* gadolinium oxyselenide in No. 139, at the lattice parameters of Gd2O2Te: r2SCAN largest spin moment on one atom 6.757 μB
* ordered AlSb0.25As0.75 in No. 215: PBEsol volume 24 Å³/atom
* WMoN2 in P-3m1: optB88-vdW volume 10 Å³/atom
* HfSTe, atomically thin sheet: PBE (remark: doubtful) density of states within about 0.2 eV of the Fermi level 0.177 states/eV per atom
* Ru6Ge2Si in P-6: PET-OMAD-S (machine-learned potential) volume 14 Å³/atom
* ordered Ge0.75Si0.25 in No. 187, uniaxial strain ∥ [0001]: +2%, transverse dimensions constant: GFN1-xTB (tight binding) (remark: without LO-TO splitting) highest zone-center phonon frequency 340 cm-1
* La2MgGe3Si3 in Amm2: PBEsol volume 21 Å³/atom
* SrPbZrRuO6 in No. 47: r2SCAN computed band gap 0.0 eV
* AlWMo2 in No. 10, (100) biaxial strain, ε = -1.6%: PBE density of states within about 0.2 eV of the Fermi level 0.708 states/eV per atom, mean Fermi velocity 4.058 10⁵ m/s
* Pb3MgSe4 in No. 166: PET-MAD-S 1.6 (machine-learned potential) lowest optical phonon at the zone centre (negative if imaginary) 36.01 cm⁻¹
* AlBAs2 in No. 187: vdW-DF-C09 computed band gap 0.0 eV
* ordered W0.5Mo0.5S2, atomically thin sheet, biaxial strain ε∥ = +0.75%: TPSS ionization energy 5.8 eV
* HgSO4 in Pmn21, on the lattice of CdSO4: rSCAN computed smallest direct gap 2.351 eV
* WSTe in No. 160, at 2 GPa: PBE+D3(BJ) volume 20 Å³/atom
* CsCu2Br3 in No. 63: PBEsol formation energy -0.9 eV/atom
* La2IrAuSi2 in No. 44: PBEsol lattice constant a 4.228 Å, lattice constant b 4.262 Å, lattice constant c 14.59 Å, density 9.135 g/cm³, mean distance to the nearest neighbour 2.652 Å, shortest distance from Au to its first shell of neighbours 2.488 Å